Relaxed structures from a DFT study of the aqueous equilibrium [Ga(CH3N5)2(OH)2(H2O)2]⁺ ⇌ [Ga(CH2N5)(CH3N5)(OH)2(H2O)] + H2O + H⁺; ligand, in any protonation state: 5-aminotetrazolate

They can include metastable forms and fragments. Learned potentials proposed many of the starting structures.

A dissolved species (2 C, 1 Ga, 9 H, 10 N and 3 O atoms, singlet), relaxed in B3LYP-D4 in a continuum of water:
25
pbc="F F F"
Ga 0.108 -0.068 -0.006
N 0.686 3.352 -0.86
C 0.778 3.028 0.428
N 0.564 1.811 0.959
N 0.788 1.908 2.289
N 1.121 3.098 2.606
N 1.125 3.823 1.463
H 0.245 2.636 -1.456
H 0.725 4.326 -1.143
N -1.287 -3.246 0.806
C -0.937 -3.04 -0.461
N -0.43 -1.904 -0.972
N -0.187 -2.125 -2.283
N -0.513 -3.314 -2.609
N -0.984 -3.913 -1.49
H -1.321 -2.398 1.391
H -1.794 -4.088 1.064
O -0.499 0.941 -1.468
O 1.889 -0.633 0.042
O -1.044 -0.56 1.393
H 1.36 4.816 1.464
H -1.315 -4.879 -1.503
H -0.627 0.395 -2.256
H 2.458 0.053 0.419
H -0.908 -0.018 2.182

A dissolved species (2 C, 1 Ga, 9 H, 10 N and 3 O atoms, singlet), relaxed in B3LYP-D4 in a continuum of water:
25
pbc="F F F"
Ga -0.786 -0.208 -0.313
N -0.196 3.203 -0.974
C -0.099 2.771 0.277
N -0.332 1.52 0.718
N -0.106 1.507 2.053
N 0.242 2.663 2.455
N 0.255 3.476 1.372
H -0.013 4.173 -1.206
H -0.493 2.516 -1.678
N 0.504 -3.287 0.554
C 1.382 -2.243 0.348
N 2.711 -2.318 0.334
N 3.133 -1.077 0.01
N 2.132 -0.279 -0.159
N 0.996 -0.989 0.037
H 0.971 -4.155 0.813
H -0.256 -3.072 1.201
O -1.028 0.733 -1.888
O -2.115 -0.717 0.858
O -1.08 -2.093 -1.518
H 0.506 4.462 1.45
H -1.11 0.151 -2.657
H -2.501 -1.569 0.612
H -0.706 -2.856 -1.025
H -2.013 -2.313 -1.673

A dissolved species (2 C, 1 Ga, 7 H, 10 N and 2 O atoms, singlet), relaxed in B3LYP-D4 in a continuum of water:
22
pbc="F F F"
Ga 0.816 0.184 1.005
N 0.62 1.377 -2.198
C 0.95 0.109 -2.015
N 1.08 -0.531 -0.833
N 1.433 -1.817 -1.09
N 1.525 -1.999 -2.343
N 1.231 -0.824 -2.948
H 0.543 1.765 -3.134
H 0.426 1.942 -1.362
N -2.535 0.596 0.893
C -2.041 -0.461 1.589
N -0.725 -0.762 1.698
N -0.65 -1.916 2.416
N -1.851 -2.27 2.711
N -2.756 -1.396 2.219
H -3.493 0.863 1.1
H -1.886 1.362 0.71
O 0.251 1.88 0.549
O 2.241 -0.156 2.086
H 3.057 0.228 1.731
H 0.521 2.56 1.183
H 1.243 -0.732 -3.965

A dissolved species (2 C, 1 Ga, 11 H, 10 N and 4 O atoms, singlet), relaxed in B3LYP-D4 in a continuum of water:
28
pbc="F F F"
Ga -0.742 0.159 -0.073
N 1.658 -0.297 2.412
C 1.549 0.933 1.842
N 0.699 1.232 0.84
N 0.942 2.525 0.514
N 1.88 2.97 1.28
N 2.295 2.009 2.13
H 0.863 -0.92 2.25
H 2.087 -0.333 3.332
N 1.111 -2.807 -0.473
C 1.046 -1.922 -1.505
N 0.417 -0.732 -1.455
N 0.637 -0.141 -2.654
N 1.355 -0.934 -3.376
N 1.639 -2.063 -2.7
H 0.415 -2.674 0.262
H 1.337 -3.766 -0.718
O -0.858 1.762 -1.43
O -0.799 -1.305 1.101
O -2.188 1.251 1.036
O -2.452 -0.486 -1.122
H -0.357 1.441 -2.219
H -0.296 2.466 -1.031
H -1.521 -1.231 1.741
H -1.822 1.912 1.649
H -2.843 1.726 0.497
H -3.078 -0.983 -0.567
H -2.974 0.206 -1.562

A dissolved species with 12 outer waters (2 C, 1 Ga, 33 H, 10 N and 15 O atoms, singlet), relaxed in B3LYP-D4 in a continuum of water:
61
pbc="F F F"
Ga -0.911 -0.902 -0.717
N -0.471 2.451 -1.848
C -0.152 2.141 -0.586
N -0.259 0.937 0
N 0.265 1.055 1.24
N 0.671 2.247 1.442
N 0.412 2.955 0.327
H -0.57 3.429 -2.104
H -0.993 1.735 -2.364
N 0.564 -3.898 0.209
C 1.384 -2.843 -0.128
N 2.713 -2.864 -0.215
N 3.057 -1.634 -0.627
N 2.016 -0.886 -0.779
N 0.928 -1.622 -0.486
H 1.09 -4.757 0.369
H -0.045 -3.691 1.014
O -1.464 -0.108 -2.304
O -2.099 -1.144 0.702
O -1.398 -2.819 -1.533
H 0.811 3.922 0.182
H -1.631 -0.76 -2.999
H -2.822 -1.739 0.42
H -0.87 -3.516 -1.077
H -2.35 -3.003 -1.312
O 1.217 -1.087 2.904
H 0.901 -0.357 2.33
H 0.495 -1.754 2.838
O 5.4 -0.216 -0.11
H 5.759 0.151 -0.932
H 4.633 -0.777 -0.391
O -3.921 -2.877 -0.65
H -4.555 -2.263 -1.111
H -4.43 -3.659 -0.391
O -0.927 -2.778 2.473
H -1.428 -2.148 1.884
H -1.539 -3.037 3.177
O -3.863 1.113 -1.648
H -3.015 0.701 -1.94
H -3.74 1.24 -0.679
O 2.406 1.403 -2.451
H 2.225 0.657 -1.832
H 1.528 1.782 -2.629
O -5.508 -1.037 -1.812
H -5.689 -1.187 -2.753
H -4.935 -0.223 -1.783
O 3.686 3.392 -0.96
H 3.877 2.898 -0.127
H 3.236 2.721 -1.525
O 1.833 5.191 -0.166
H 1.545 5.745 -0.908
H 2.564 4.615 -0.526
O -3.328 1.237 1.094
H -4.112 1.105 1.647
H -2.888 0.347 1.046
O 4.161 1.823 1.278
H 3.295 1.484 1.55
H 4.602 1.066 0.818
O 1.174 0.013 5.423
H 0.3 0.42 5.517
H 1.166 -0.388 4.518

A dissolved species with 12 outer waters (2 C, 1 Ga, 31 H, 10 N and 14 O atoms, singlet), relaxed in B3LYP-D4 in a continuum of water:
58
pbc="F F F"
Ga 2.022 -0.66 0.111
N 1.992 0.533 -3.069
C 2.119 -0.775 -2.895
N 2.184 -1.427 -1.714
N 2.307 -2.753 -1.985
N 2.325 -2.937 -3.242
N 2.21 -1.732 -3.84
H 1.951 0.931 -4.002
H 1.942 1.119 -2.227
N -1.198 0.036 -0.854
C -0.977 -0.734 0.237
N 0.23 -1.141 0.697
N -0.003 -1.927 1.778
N -1.274 -1.985 1.947
N -1.925 -1.266 1.015
H -2.113 0.495 -0.895
H -0.421 0.605 -1.181
O 2.057 1.125 -0.308
O 3.192 -1.43 1.282
H 4.098 -1.113 1.148
H 1.431 1.634 0.273
H 2.204 -1.634 -4.889
O -5.002 -0.969 3.798
H -5.828 -1.421 4.026
H -4.294 -1.648 3.928
O 0.36 2.371 1.385
H 0.82 3.138 1.799
H -0.496 2.717 1.042
O 1.831 4.405 2.559
H 1.796 5.229 2.049
H 2.762 4.08 2.458
O 4.506 2.184 -0.146
H 4.587 2.83 -0.863
H 3.589 1.801 -0.241
O 2.97 -4.127 0.574
H 2.709 -3.926 -0.344
H 3.115 -3.229 0.95
O -3.823 1.433 -0.483
H -4.234 0.766 0.122
H -4.531 1.732 -1.072
O 4.342 3.352 2.315
H 4.45 2.963 1.409
H 5.067 3.989 2.407
O 2.21 -1.528 -6.553
H 1.388 -1.16 -6.915
H 2.911 -0.951 -6.896
O -6.06 -2.457 -0.413
H -5.67 -3.328 -0.247
H -5.524 -1.834 0.138
O -2.082 3.341 0.483
H -1.969 3.962 -0.253
H -2.724 2.67 0.149
O -4.599 -0.666 1.07
H -3.641 -0.95 1.055
H -4.843 -0.696 2.025
O -2.931 -2.771 4.062
H -2.299 -2.577 3.322
H -3.215 -3.686 3.917

A dissolved species with 12 outer waters (2 C, 1 Ga, 35 H, 10 N and 16 O atoms, singlet), relaxed in B3LYP-D4 in a continuum of water:
64
pbc="F F F"
Ga 0.186 -2.196 0.907
N 1.925 -0.536 3.423
C 0.715 -0.075 3.111
N -0.158 -0.64 2.255
N -1.251 0.16 2.222
N -1.092 1.166 2.988
N 0.123 1.048 3.564
H 2.436 -0.118 4.194
H 2.114 -1.503 3.13
N -2.046 -2.78 -1.698
C -1.567 -1.519 -1.55
N -1.8 -0.487 -2.375
N -1.109 0.544 -1.86
N -0.487 0.182 -0.795
N -0.739 -1.118 -0.562
H -2.86 -2.872 -2.3
H -2.076 -3.328 -0.837
O -1.384 -3.25 1.138
O 1.367 -2.988 2.189
O 0.927 -3.529 -0.58
O 1.989 -1.075 0.203
H 0.54 1.841 4.116
H -1.289 -3.803 1.932
H 1.983 -3.597 1.757
H 1.205 -3.067 -1.416
H 0.274 -4.2 -0.835
H 2.001 -0.088 0.336
H 2.776 -1.419 0.655
O -2.355 0.006 -5.036
H -3.273 0.303 -5.13
H -2.25 -0.218 -4.071
O -0.562 2.006 -5.656
H -1.201 1.275 -5.459
H 0.2 1.568 -6.065
O 1.23 3.326 4.573
H 1.336 3.646 3.638
H 2.129 3.232 4.921
O 2.325 5.379 -0.108
H 3.254 5.627 0.013
H 2.342 4.635 -0.757
O 2.219 3.165 -1.773
H 1.39 3.075 -2.32
H 2.955 2.958 -2.369
O 1.172 3.861 1.937
H 1.609 4.495 1.324
H 1.259 2.995 1.474
O -3.442 -1.549 1.407
H -2.899 -0.768 1.637
H -2.745 -2.255 1.295
O -4.913 -0.998 -0.831
H -4.375 -1.204 -0.025
H -5.822 -0.927 -0.506
O 1.561 1.572 0.399
H 1.929 2.083 -0.359
H 0.704 1.221 0.043
O -0.304 -4.476 3.691
H -0.614 -3.911 4.413
H 0.372 -3.926 3.208
O -0.148 2.902 -3.048
H -0.197 2.668 -4.004
H -0.56 2.118 -2.606
O 1.847 -1.875 -2.5
H 1.124 -1.425 -2.964
H 2.005 -1.335 -1.698
